{"compound": "Ga2Al2B3P7", "space_group": "I-4m2", "method": "r²SCAN", "remark": "without LO-TO splitting", "highest zone-center phonon [cm⁻¹]": 675}
{"compound": "strontium scandium niobium oxide (Sr2ScNbO6)", "space_group": "C2/m", "system": "+3.6% shear strain between [001] and [010]", "method": "r²SCAN", "static dielectric constant": 40}
{"compound": "Ti2HfCN2", "space_group": "Imm2", "method": "HSE", "formation energy [eV per atom]": -1.6}
{"compound": "cesium gold cadmium telluride (CsAuCdTe2)", "space_group": "Cmme", "method": "GGA-PBEsol", "remark": "without LO-TO splitting", "highest zone-center phonon [cm⁻¹]": 195}
{"compound": "ScPt2Zn3", "space_group": "Cmmm", "method": "HSEsol", "density of states within about 0.4 eV of the Fermi level [states/eV per atom]": 0.418}
{"compound": "hafnium zirconium titanium sulfide (HfZrTiS6)", "space_group": "Cm", "system": "-1.2% uniaxial strain along [010]", "method": "r²SCAN+D3(BJ)", "volume [Å³ per atom]": 21}
{"compound": "ordered Hf0.5Zr0.5GeO4", "space_group": "I-4m2", "system": "+1.6% biaxial strain in the (100) plane", "method": "r²SCAN", "remark": "without LO-TO splitting", "highest zone-center phonon [cm⁻¹]": 891}
{"compound": "AsP5", "space_group": "Cm", "method": "rVV10", "formation energy [eV per atom]": 0.0}
{"compound": "VS2", "space_group": "Pa-3", "method": "MACE-MPA-0 (machine-learned potential)", "lowest optical phonon at the zone centre (negative if imaginary) [cm⁻¹]": 117.2}
{"compound": "Pt-Pd compound PtPd2", "space_group": "P-3m1", "system": "+2% biaxial strain in the (0001) plane", "method": "HSE12s", "density of states within about 0.2 eV of the Fermi level [states/eV per atom]": 1.142, "mean Fermi velocity [10⁵ m/s]": 4.095, "energy relative to the unstrained cell [meV/atom]": 8.191, "mean in-plane stress, positive in tension [GPa]": 4.475}
{"compound": "GaAl2NP2", "space_group": "P3m1", "system": "+0.5% biaxial strain in the (0001) plane", "method": "PET-OMAD-S (machine-learned potential)", "volume [Å³ per atom]": 17}
{"compound": "Ti-Ta-Al compound TiTa2Al4", "space_group": "I4/mmm", "method": "AM05", "volume [Å³ per atom]": 17}
{"compound": "BaFe2C2", "space_group": "I4/mmm", "system": "+3% biaxial strain in the (001) plane", "method": "MN12-SX", "density of states within about 0.2 eV of the Fermi level [states/eV per atom]": 0.178}
{"compound": "Sr2NiO2F2", "space_group": "I4/mmm", "method": "HSE", "magnetic moment [μB per atom]": 0.0}
{"compound": "Mg3Hf2TiIr3Ga3", "space_group": "Imm2", "method": "GGA-PBEsol", "remark": "without LO-TO splitting", "highest zone-center phonon [cm⁻¹]": 358}
{"compound": "Zr2HfC3", "space_group": "Immm", "method": "GGA-PBEsol", "density of states within about 0.2 eV of the Fermi level [states/eV per atom]": 0.150, "Drude plasma energy (mean over directions) [eV]": 3.269, "resistivity times mean free path, ρλ (mean over directions) [10⁻¹⁶ Ω m²]": 30.19}